DFT results

[TASK] interstitial H near the interface of nitrided SiO2 on 4H-SiC(11-20), 3.8 Å into the amorphous SiO2 from interface 2, bonded to 1 N at charge +1, bonded to 1 Si at charge -1 (remark: one site in one model; one charge is only metastable; its depth differs with its charge; the same calculation in HSE06 missed its lab check): transition level above valence band of 4H-SiC (+1/0) = 3.61 eV